Simulation summary

Formula	Symmetry	System	Method	Remark	Formation energy [eV]
Sn4Ge2Se3Te3	P3m1, no. 156	neutral vacant Te site (Va_Te) (site 3 of 3), 36 atoms per supercell, pure elements as reference	GGA-PBEsol	-	2.00
HfSSe	-	neutral antisite Se on the S sublattice (Se_S) (site 1 of 3) in a sheet, 27 atoms per supercell, pure elements as reference	r²SCAN	doubtful: it includes the strain energy of another functional's geometry	0.46